Calculated properties

Compound	Symmetry	System	Functional	Remark	Result
Sn2GePb	Pm	-	GGA-PBE	-	near-Fermi-level density of states (DOS, window half-width ≈ 0.4 eV) 0.209 states/eV per atom
Ir3La	R-3m	at 12 GPa	r²SCAN	-	near-Fermi-level density of states (DOS, window half-width ≈ 0.4 eV) 0.808 states/eV per atom
Ti2TaBa3O9	P4/mmm	-	r²SCAN	doubtful	near-Fermi-level density of states (DOS, window half-width ≈ 0.4 eV) 0.193 states/eV per atom
spinel cobalt ferrite	Fd-3m	-	LDA	doubtful: the run may have ended in a false, metastable or unconverged electronic or spin state	near-Fermi-level density of states (DOS, window half-width ≈ 0.4 eV) 1.142 states/eV per atom; near-EF spin polarization -78.38 %; maximum local spin moment 2.118 Bohr magnetons
GaIn3N2As2	P-4m2	+1% biaxial strain in the (100) plane	PBE+D3	-	near-Fermi-level density of states (DOS, window half-width ≈ 0.4 eV) 0.179 states/eV per atom
fcc ruthenium	-	-	LDA	-	near-Fermi-level density of states (DOS, window half-width ≈ 0.4 eV) 1.019 states/eV per atom
CSi2	P3m1	-	GGA-PBE	-	near-Fermi-level density of states (DOS, window half-width ≈ 0.4 eV) 0.313 states/eV per atom
VCrTe4	Imma	at 2 GPa	r²SCAN	-	near-Fermi-level density of states (DOS, window half-width ≈ 0.4 eV) 0.564 states/eV per atom; near-EF spin polarization 47.43 %; maximum local spin moment 2.995 Bohr magnetons
TiMoS4	P-3m1	+3% biaxial strain in the (0001) plane	GFN1-xTB (tight binding)	doubtful: it relaxed to a cell whose proportions differ from the given one's by over 8%	near-Fermi-level density of states (DOS, window half-width ≈ 0.4 eV) 0.510 states/eV per atom; ΔE vs. the undeformed cell 17.02 meV/atom; average in-plane stress (tensile positive) 4.776 GPa
AlB5N4P2	P3m1	-	LDA	-	near-Fermi-level density of states (DOS, window half-width ≈ 0.4 eV) 0.141 states/eV per atom
MnAsO3	R3m	-	GGA-PBEsol	-	near-Fermi-level density of states (DOS, window half-width ≈ 0.4 eV) 0.153 states/eV per atom; near-EF spin polarization 93.52 %; maximum local spin moment 3.661 Bohr magnetons
W6AlSiC4	P-6m2	+1% uniaxial strain along [1-100]	GGA-PBEsol	-	near-Fermi-level density of states (DOS, window half-width ≈ 0.4 eV) 0.599 states/eV per atom; ΔE vs. the undeformed cell 1.089 meV/atom; uniaxial stress (tension positive) 2.964 GPa
FeLiSbO4	Pnma	-	rSCAN	not the ground state	near-Fermi-level density of states (DOS, window half-width ≈ 0.4 eV) 0.226 states/eV per atom; near-EF spin polarization -64.10 %; maximum local spin moment 3.867 Bohr magnetons
MoW3S8	Pm	-	LDA	-	near-Fermi-level density of states (DOS, window half-width ≈ 0.4 eV) 0.305 states/eV per atom
Zr5AsPTe4	R3m	-	PBE+D3(BJ)	-	near-Fermi-level density of states (DOS, window half-width ≈ 0.4 eV) 0.329 states/eV per atom
NbMoSe4	P21/m	-	rev-vdW-DF2	-	near-Fermi-level density of states (DOS, window half-width ≈ 0.4 eV) 0.405 states/eV per atom